According to PBEsol ΔSCF on r2SCAN+rVV10 geometries, a surface Hf atom (bonded to 4 O and 2 F, and to Cl of the adsorbate; 1.0 Å below the adsorbate-free surface's top heavy atom) beside intact adsorbed SiMe3Cl on fluorine-terminated m-HfO2(001) with a bridging F density of 7.6 nm⁻² (at a coverage of 0.95/nm²) (remark: its lab check passed, but had no case like this; one of several forms of this termination; the surface is metastable, as it has a lower form; its calibration, in a metal, may not carry over; at best metastable, as a reacted form is lower; less sure for a transition metal in a compound) has a core-level Hf 4f7/2 binding energy (from the vacuum level of the adsorbate-free surface, calibrated to one measured line) of 22.25 eV.